First-principles data

Within r2SCAN, orthorhombic RaNb₈O₁₄ [#55] is found to have an incompressibility of 191 GPa.

Within r2SCAN+rVV10, tetragonal Ho₄GaSe₃ [#139] is found to have an incompressibility of 82 GPa.

Within r2SCAN+U, orthorhombic Mg₃Fe₂O₇ [#36] is found to have an incompressibility of 160 GPa.

LuAlO3 [Pnma] was studied in r2SCAN, where its incompressibility equals 221 GPa.